DFT results

According to PBEsol, Cs2AgIrCl6 [No. 225] has a bulk modulus of 37 GPa.
At the PBEsol level, Rb2NbSeBr5 [No. 107] shows a bulk modulus of 14 GPa.
According to PBEsol, TiFe3CoAu [No. 160] (remark: doubtful) has a bulk modulus of 200 GPa.
At the PBEsol level, Cs3LuBrCl5 [No. 1] shows a bulk modulus of 11 GPa.
According to PET-OMAD-S (machine-learned potential), MgZn3Se3Te [No. 156] has a bulk modulus of 54 GPa.
At the PBEsol level, TiVAl2 [I4/mmm] shows a bulk modulus of 136 GPa.
At the r2SCAN level, V2FePd5 [No. 139] (remark: doubtful) shows a bulk modulus of 170 GPa.
According to BEEF-vdW, BaCaAg2As2 [No. 164] has a bulk modulus of 45 GPa.
At the PBEsol level, LiLa2CuO2Se2 [No. 115] shows a bulk modulus of 75 GPa.
At the rVV10 level, AuNO2F6 [No. 10] shows a bulk modulus of 22 GPa.
At the PBEsol level, fluorite-type PtSn2 [No. 225] shows a bulk modulus of 107 GPa.
According to PBEsol, CsNaCdTe2 [I-4m2] has a bulk modulus of 18 GPa.
At the HSE06 level, WVN [No. 156] shows a bulk modulus of 318 GPa.
According to PET-OMat-S (machine-learned potential), PdInBi [No. 186] has a bulk modulus of 56 GPa.
According to PBEsol, Nb4Se3S [No. 187] has a bulk modulus of 161 GPa.
According to PET-OMAD-S (machine-learned potential), Ru2PtAg [Pmmm] has a bulk modulus of 219 GPa.
At the rVV10 level, Y4O4IBr3 [No. 8] shows a bulk modulus of 41 GPa.
According to PBEsol, Cu2GaAlO4 [Pnnm] has a bulk modulus of 175 GPa.
According to r2SCAN, Ta3Cu [No. 65] has a bulk modulus of 192 GPa.
At the PET-OMat-S (machine-learned potential) level, Zn5SeTe4 [No. 44] shows a bulk modulus of 44 GPa.
According to PBEsol, Nb2AsP [No. 160] has a bulk modulus of 173 GPa.
At the PBEsol level, Ga4PN2Sb [Pm] (remark: doubtful: it relaxed to a cell whose proportions differ from the given one's by over 8%) shows a bulk modulus of 98 GPa.
At the MACE-MPA-0+D3(BJ) (machine-learned potential) level, ScYTa2O8 [No. 3] shows a bulk modulus of 133 GPa.
According to HSE06, YRhH6 [No. 166] has a bulk modulus of 81 GPa.
According to PBEsol, Sr3CaSO3 [Pm-3m] has a bulk modulus of 76 GPa.
According to PET-OMat-S (machine-learned potential), BaLaSn2Ge2 [P-3m1] has a bulk modulus of 42 GPa.
At the PET-OMat-S (machine-learned potential) level, Hf2TaIn [P4/mmm] shows a bulk modulus of 116 GPa.
At the SOGGA level, Ca4TeO3 [Pm-3m] shows a bulk modulus of 68 GPa.
At the PBEsol level, CuScO2 [No. 12] (remark: doubtful: it relaxed to a cell whose proportions differ from the given one's by over 8%) shows a bulk modulus of 148 GPa.
At the PBEsol level, NaSbO2 [C2/c] shows a bulk modulus of 39 GPa.
According to PBEsol, K2YBiSe4 [No. 10] has a bulk modulus of 37 GPa.
According to r2SCAN, WPt3 [P4/mmm] has a bulk modulus of 283 GPa.